gas-phase dissociative electron attachment e⁻ + Ir(EtCp)2 → Ir(EtCp) + EtCp⁻ by ωB97M-V//ωB97X-D3(BJ) (remark: not checked against measurements) => thermochemical threshold energy at 0 K 2.97 eV
gas-phase dissociative ionization e⁻ + AlH2(vinyl) → AlH(vinyl)⁺ + H + 2 e⁻ by PBE0-D3(BJ)//ωB97X-D3(BJ) (remark: not checked against measurements) => thermochemical threshold energy at 0 K 10.13 eV
antipolar Pbca-ZrO$_{2}$ with 6.25% of the host cations replaced by lutetium and 6.25% by niobium, stress-free, one quasi-random Zr28Lu2Nb2O64 cell by DFT-LDA (remark: not checked against measurements) => energy relative to the polar Pca21 phase -12.7 meV per formula unit
an isolated pair of neutral Zr and Tc atoms, lowest electronic state found, head-on collision, by centre-of-mass energy by scalar-relativistic MP2 (remark: not checked against measurements) => distance of closest approach (at 100 eV) 1.108 Å, distance of closest approach (at 300 eV) 0.902 Å, distance of closest approach (at 1000 eV) 0.666 Å
adlayer of Cp on Al-terminated γ-TiAl(110), 1.83 nm² cell by optB88-vdW//rev-vdW-DF2 (remark: not checked against measurements; the surface itself rearranges; at best metastable in rev-vdW-DF2; a forced packing, past saturation) => mean formation energy per adsorbate (5.5 per nm², against CH4(g) and H2(g)) 6.14 eV
bare tungsten(110), reaction HfCp(NMe2)3 → C11H22HfN3* + H* (by C-H scission; HfCp(NMe2)3 = (cyclopentadienyl)tris(dimethylamido)hafnium) at a full inhibitor layer of HCOOH (bound by HCOOH → CHO2* + ½ H2; 7.4 per nm²), less one molecule per cell,, 1.48 nm² cell, gas at 10 Pa by transition-state theory on rev-vdW-DF2//r2SCAN+rVV10 (remark: not checked against measurements; a product has no bond to the surface, and might desorb; with estimated vibrations) => log10 of the reverse rate constant in s⁻¹ (250 °C) 10.9
gas-phase reaction MoOF4 + SiCl(OSiH3)3 → Mo(OSi(OSiH3)3)ClF4, second reactant: a molecular model of a chloride; surface modeled: silica by PBE0-D3(BJ)//ωB97X-D3(BJ) (remark: not checked against measurements) => reaction enthalpy at 298 K 5.9 kJ/mol
monoclinic HfO$_{2}$ (P2$_{1}$/c), $\mathrm{Al_{Hf}}$-$\mathrm{H_{i}}$, charge -1, spin 1/2, about C1 symmetry, nucleus: Al with 6 O at 1.87 to 2.13 Å, part of the defect, 4.24 Å from the atom with the most spin by PBEsol on HSE06 geometries (remark: this charge is never the stable one) => quadrupole coupling eQVzz/h of ²⁷Al 5.83 MHz, net spin on the atom (in its Voronoi cell) 0.000 electrons